{"compound": "Hg2W8V4Ti", "space_group": "P2_1/c", "method": "r²SCAN", "heat of formation [eV/atom]": -0.07}
{"compound": "Al3Co7 (510)", "space_group": "C2/m", "method": "r²SCAN", "work function φ [eV]": 4.90}
{"compound": "CoFe2", "space_group": "P-3m1", "method": "r²SCAN", "bulk modulus B0 [GPa]": 199}
{"compound": "AlSiTe", "space_group": "R-3m", "method": "r2SCAN+D4", "bulk modulus B0 [GPa]": 31}
{"compound": "NpB6O12", "space_group": "R-3", "method": "r2SCAN+rVV10", "average volume per atom [Å³ per atom]": 11.0}
{"compound": "ScY3S6", "space_group": "Ia-3", "method": "r²SCAN", "high-frequency dielectric constant ε∞ (r2SCAN)": 5.77}
{"compound": "Ba4As2Te", "space_group": "Cc", "method": "HSE06", "calculated electronic band gap [eV]": 1.77}
{"compound": "TlO2H", "space_group": "P2_1/c", "method": "r2SCAN+rVV10", "mass per unit volume [g cm⁻³]": 8.87, "energy above the convex hull of competing phases [meV per atom]": -3, "atomisation energy per atom [eV/atom]": 3.53}